First-principles data

YMg₅ (space group P4/mmm, No. 123)
functional: HSEsol
calculated energy gap: 0.0 eV

HfSiC₂ (space group Pmc2₁, No. 26)
functional: MS1
calculated energy gap: 0.5 eV

Cr2GeN (space group P63/mmc)
functional: hybrid DFT (HSE06)
calculated energy gap: 0.0 eV

ordered Mg₀.₅Cd₀.₅S (space group P3m1, No. 156), with the lattice vectors of MgZnS₂
functional: DFT-PBEsol
calculated energy gap: 2.2 eV

Ag₃RbBr₆ (space group Cmmm, No. 65)
functional: DFT (r2SCAN)
calculated energy gap: 0.0 eV

TaTi2 (space group Fd-3m)
functional: r2SCAN+SOC
calculated energy gap: 0.0 eV

MnCa₂I₆ (space group P-31m, No. 162)
functional: CAM-B3LYP
calculated energy gap: 6.8 eV

CrB-type ScSi (space group Cmcm), +3% biaxial strain in the (100) plane, other dimensions held
functional: hybrid DFT (HSE06)
calculated energy gap: 0.0 eV
lab value: unstrained ScSi (Cmcm): band gap 0 eV (metallic, no gap)

L10 CoPt (space group P4/mmm, No. 123)
functional: PBEsol+DMFT
remark: not the ground state
calculated energy gap: 0.0 eV
lab value: CoPt (phase not stated): band gap 0 eV (metallic, no gap)

AlSiSb (space group P3m1, No. 156), +3% (11-20) biaxial strain
functional: M06-2X
calculated energy gap: 2.2 eV

Ga₃Cu₃SiSe₈ (space group P-4, No. 81)
functional: LC-ωPBE
calculated energy gap: 6.9 eV

K2ZrF6 (space group P-62m)
functional: TPSSh
calculated energy gap: 8.1 eV

PS₃F (space group Pc, No. 7)
functional: PBEsol+D3(BJ)
calculated energy gap: 2.2 eV

Al₅Ni₂Mn (space group I4/mmm, No. 139)
functional: WC
calculated energy gap: 0.0 eV

Cu2MgSiSSe3 (space group Cm), on the lattice of Cu2MnSiSSe3
functional: PBEsol+U
calculated energy gap: 1.4 eV

Hg₅S₃SeTe (space group R3m, No. 160)
functional: hybrid DFT (HSE06)
calculated energy gap: 0.0 eV

AlSn₅Co₆ (space group Cmmm, No. 65), +3.6% (010) biaxial strain
functional: DFT (r2SCAN)
calculated energy gap: 0.0 eV

HgSn₂PbS₄ (space group Cmmm, No. 65)
functional: DFT (r2SCAN)
calculated energy gap: 0.0 eV

Ti₂Hf₃Se₉Te (space group P3m1, No. 156), uniaxial strain ε = -1.5% along [11-20]
functional: OFR2
calculated energy gap: 0.0 eV

TaS₂ (space group P4₂/mnm, No. 136)
functional: hybrid DFT (HSE06)
calculated energy gap: 0.0 eV

MoNb₇ (space group I4/mmm, No. 139)
functional: optB86b-vdW
calculated energy gap: 0.0 eV

Sn2Ta2Se7Te (space group Pm)
functional: TM
calculated energy gap: 0.0 eV

HfAuSiAs (space group P4/nmm)
functional: SOGGA
calculated energy gap: 0.0 eV

ordered YSi₁.₂₅Ge₀.₇₅ (space group C2, No. 5), with the lattice vectors of Y₄Sn₃Si₅
functional: hybrid DFT (HSE06)
calculated energy gap: 0.0 eV